Calculated properties

According to r2SCAN with semicore states, a Ga atom (bonded to 4 O at 1.83 to 1.89 Å) (the higher in coupling of 2 such) in a-InGaZnO4 (cooling rate 270 K/ps) (defect-free quenched configuration #4) (remark: such values missed their lab check; a learned potential made the glass) has a ⁷¹Ga quadrupole coupling C_Q (eQV_zz/h) of 15.1 MHz.